Computed values

- dried non-crystalline SiO2 with strained, surface-exposed Si and free OH at an areal density of 1.4 nm⁻², O atom (in C5H13AlO; bonded to C and Al, and to Si of the surface) of reacted AlMe2(OiPr) (inserted into a surface Si-O bond), at a coverage of 0.69/nm²: r²SCAN ΔSCF on r²SCAN+rVV10 geometries (remark: not checked against measurements; one small patch, and a learned potential made the glass; the surface is metastable, as it has a lower form; other products may be lower) ΔBE(O 1s) vs. O bonded to C and Al in AlMe2(OiPr)(g) 2.41 eV, initial-state part of the O 1s shift (relative to O bonded to C and Al in gaseous AlMe2(OiPr)) 3.10 eV, final-state (screening) part of the O 1s shift (relative to O bonded to C and Al in gaseous AlMe2(OiPr)) -0.69 eV
- SrAs3 (C2/m), r2SCAN-relaxed structure, c < b < a: r²SCAN + SOC (remark: without dispersion, so weakly bound layers or chains may lie too far apart; its Fermi surface is small, so slight doping could change this greatly) constant-mean-free-path ρλ (harmonic mean over the three principal axes) 346 ×10⁻¹⁶ Ω m²
- the aqueous cleavage of the Si-Si bond of Si(SiH3)(OH)2-SiH3 (a cluster model of silicon) by OH⁻ with N(CH3)4⁺, 3 further explicit waters, etchant at 1 mol/L, its parts already together, associative path: ωB97M-V/SMD//B3LYP-D4 (remark: this method missed its lab check) electronic energy of the entrance-channel complex relative to the separated-reactant asymptote -87.6 kJ/mol, electronic energy of transition state 1 (silicon–oxygen bond formation) referenced to the infinitely separated reactants -49.3 kJ/mol, relative electronic energy of the first intermediate (adduct, separated reactants = 0) -71.8 kJ/mol, electronic energy of TS2 (Si–Si bond cleavage) relative to separated reactants -74.9 kJ/mol, INT2 electronic energy relative to infinitely separated reactants (bond broken, new substituent on the central atom) -96.7 kJ/mol, electronic energy of the third saddle point (H transfer) relative to the separated-reactant limit -82.2 kJ/mol
- gaseous NbOBr, name: bromooxoniobium: CCSD(T)//ωB97X-D3(BJ) (remark: not checked against measurements) vertical ionization potential 7.84 eV, IP_ad 7.76 eV, vertical electron affinity 1.56 eV, adiabatic electron affinity (AEA) 1.78 eV, vertical photodetachment energy of the anion 1.90 eV
- ZrO2 in the tetragonal P42/nmc phase with 12.5% cerium substitution on the cation sublattice, relaxed lattice parameters and positions (zero stress), one Zr28Ce4O64 SQS, no configurational averaging: r²SCAN+rVV10 mean Born dynamical charge of Ce 5.44 e, mean Born dynamical charge of Zr 5.51 e, mean Born dynamical charge of O -2.75 e
- a single Si adatom on Cu(100): RPBE (remark: the same calculation in r2SCAN+rVV10 missed its lab check on barriers) lowest hopping diffusion barrier 0.868 eV, exchange diffusion barrier with a surface atom 0.494 eV
- amorphous MgAl2O4, reaction Al-O + H2O → Al-OH + H-O of one molecule with one Al-O bond, at one 1.78 Å bond picked as typical, with the attacked Al bonded to 4 O, and the leaving O to 3 Al at angles of 112° and 117° to the bond: r²SCAN+rVV10 (remark: a learned potential made the glass; other bonds change too; rough, as the saddle's unstable mode wasn't resolved; the attacked bond doesn't fully break; a higher saddle may lie on the way) zero-point energy correction to the transition-state energy relative to the free gas and the empty glass 0.09 eV
- reaction AlH(acac)* → Al(acac)* + H* on Ru(0001), acac: acetylacetonate: RPBE//rev-vdW-DF2 (remark: this method puts whole depositions too far uphill) reaction energy at infinite separation of the adsorbed species 0.92 eV
- gas-phase dissociative electron attachment e⁻ + Co(EtCp)2 → Co(EtCp) + EtCp⁻: ωB97M-V//ωB97X-D3(BJ) (remark: not checked against measurements) thermodynamic threshold energy at 0 K 1.98 eV
- Pd5Pb3 (C2/c), r2SCAN-relaxed structure, c < b < a: r²SCAN + SOC average Fermi velocity 3.68 ×10⁵ m/s
- monoclinic (P21/c) ZrO2 with Ca on 6.25% of the cation sites and W on 6.25% of the cation sites, stress-free, one quasi-random Zr28Ca2W2O64 cell: HSE06 (remark: not checked against measurements) calculated energy gap (counting any defect levels) 4.04 eV
- amorphous InGaZnO4 with a low mass density of 5.53 g cm⁻³, Ga atom (bonded to 4 O; 3.69 Å from the defect) at an O vacancy holding one H (charge +1; as H on metal; the missing O was bonded to 3 In and 1 Zn; nearest metals In at 1.8 Å, In at 2.5 Å, In at 2.8 Å, In at 2.9 Å and Zn at 3.0 Å): LAK on r²SCAN geometries (remark: such values missed their lab check; a learned potential made the glass) C_Q (e²qQ/h) of ⁷¹Ga 23.7 MHz
- AlN(0001) with θ(NH2) = 0.75 and θ(NH3) = 0.25 per top-layer Al atom, reaction N-H* + Hf(OiPr)4 → N-Hf(OiPr)3* + iPrOH (Hf(OiPr)4 = tetraisopropoxohafnium), cell footprint 1.00 nm², gas pressure set to 10 Pa: transition-state theory on optB88-vdW//r²SCAN+rVV10 (remark: r2SCAN+rVV10 missed its lab check on sticking probabilities; a lower path may exist; crowded by its periodic images; the polar slab has an unscreened field) Arrhenius activation energy of the surface reaction starting from the adsorbed state at 250 °C 0.92 eV, log10 k_fwd (k_fwd in s⁻¹, adsorbed reactant) at 250 °C 2.4, log10 of the backward rate constant (s⁻¹) at 250 °C 0.7, log10 of the reaction probability per surface collision at 250 °C -3.7
- zinc-blende AlAs, carbon-on-aluminum substitution, 1 × 10²⁰ cm⁻³ neutral defects, each with 1 unpaired spin: PBEsol (partly with r²SCAN force constants) + T-matrix and Boltzmann transport (remark: the same calculation in r2SCAN missed its lab check; leaves out scattering by the defect's spin or reorientation; the change in the bonds probably reaches beyond the atoms calculated; from a small supercell, whose images affect the defect strongly) lattice thermal conductivity at 300 K with defect scattering from the mass difference only 66.6 W m-1 K-1, κ_L (300 K, defect IFC perturbation only) 46.6 W m-1 K-1
- lone iron atom on a free-standing one-layer 1H-WSe2 membrane with one missing Se atom in the top face: r²SCAN+rVV10 (remark: not checked against measurements; assumes that the spin changes freely) permeation barrier through the sheet from the upper side, relative to the adsorption site where the atom lands 3.07 eV, permeation barrier through the sheet from the lower side, relative to the adsorption site where the atom lands 0.75 eV
- amorphous 1:3:2 indium-gallium-zinc oxide, O atom (bonded to 2 Ga and 1 Zn; 3.87 Å from the defect) at interstitial H (charge -1; as a hydroxyl; nearest metals Ga at 2.4 Å, In at 2.7 Å, In at 2.8 Å, Ga at 3.1 Å and Zn at 3.4 Å): r2SCAN (remark: such values missed their lab check; a learned potential made the glass; metals trap two of the electrons, and in HSE06 such forms are almost never as stable as charge +1) C_Q(¹⁷O) 4.93 MHz, asymmetry η_Q of the quadrupole coupling tensor 0.38
- Co (P6_3/mmc), substitutional Ag on the Co site at a prismatic ⟨a⟩ edge dislocation, Burgers vector b = 1/3⟨11-20⟩, dislocation line ∥ [0001], glide plane (1-100), defect spacing along the line 8.2 Å: RPBE (remark: the same calculation in r2SCAN missed its lab check in other metals) E_b to the dislocation, positive if attractive 1.23 eV
- an isolated pair of neutral As and Cs atoms, lowest electronic state found, spin-unrestricted: scalar-relativistic r²SCAN net number of unpaired spins at a separation of 0.3 Å 2, net number of unpaired spins at a separation of 0.35 Å 0.00, net number of unpaired spins at a separation of 0.4 Å 2, net number of unpaired spins at a separation of 0.5 Å 2, net number of unpaired spins at a separation of 0.6 Å 4, net number of unpaired spins at a separation of 0.7 Å 4
- amorphous In-Ga-Zn oxide (In:Ga:Zn = 1:3:6), O atom (of a hydroxyl; neighbours Ga at 1.89 Å (which has 4 O), Zn at 2.06 Å (4 O); H at 0.965 Å; 0.97 Å from the defect) at interstitial H (charge +1; as a hydroxyl; nearest metals Ga at 2.4 Å, Zn at 2.6 Å, Zn at 2.7 Å, Zn at 2.8 Å and Ga at 3.2 Å): r2SCAN (remark: such values missed their lab check; a learned potential made the glass) C_Q(¹⁷O) -7.13 MHz, asymmetry η_Q of the quadrupole coupling tensor 0.78
- otherwise clean silicon (001)-2×1 surface with one arsenic atom just beneath the site, reaction Cl* + H* → HCl(g) (recombinative desorption) at the two atoms of one dimer (Si-Cl and Si-H), 2.36 nm² slab cell: RPBE//r²SCAN+rVV10 (remark: r2SCAN+rVV10 missed its lab check on barriers; a lower path may exist; no saddle was found) reaction barrier 2.32 eV
- intermediate minimum on the potential energy surface for the gas-phase ligand exchange Ga(CH3)3 + BH3 → GaH(CH3)2 + BH2CH3, singlet, both breaking and forming bonds present: ωB97X-D3(BJ) boron–carbon distance for the bond that the reaction forms 1.68 Å, bond order (Mayer) of the B–C bond formed on going from reactants to products 0.88
- [Zr(C3H2O4)2(H2O)4](aq), square antiprismatic, singlet, ligand bound by 4 carboxyl O; ligand, in any protonation state: malonate: ωB97M-V/SMD//B3LYP-D4 with no outer waters minimum Wiberg bond order between Zr and a carboxyl O of the ligand 0.53, highest Zr–O(carboxyl) Wiberg bond order 0.58, lowest Zr–O(H2O) WBI 0.30, maximum Zr–OH₂ Wiberg bond index 0.33
- monoclinic HfO2, pair made of a carbon-on-oxygen substitution and a nitrogen-on-oxygen substitution, charge 0, spin 1/2, on the O site with 4 Hf at a mean 2.20 Å and the O site with 3 Hf at a mean 2.08 Å, about C1 symmetry, nucleus: C with 1 N at 1.46 Å and 3 Hf at 2.14 to 2.31 Å, part of the defect and with the most spin: PBEsol on HSE06 geometries (remark: this charge is never the stable one) A_iso(¹³C) 40.3 MHz, dipolar part of the ¹³C hyperfine interaction, (A∥ − A_iso)/2 44.8 MHz, spin density integrated over the atom's Voronoi cell 0.525 electrons
- amorphous indium gallium oxide with an atomic In:Ga ratio of 1:1, In atom (bonded to 6 O at 2.11 to 2.29 Å), quenched, defect-free, sample ID 4: LAK on r²SCAN geometries (remark: such values missed their lab check, which had only other elements; a learned potential made the glass; the sign means little, as η is near 1) indium-115 quadrupolar coupling C_Q -172 MHz